First-principles data

CS2 (space group Pa-3)
functional: LAK
remark: doubtful: it includes the strain energy of another functional's geometry
energy relative to the Cmce structure: 1651 meV/atom

FeSi2 (space group C2/m)
functional: HISS
energy relative to the Cmce structure: 91.59 meV/atom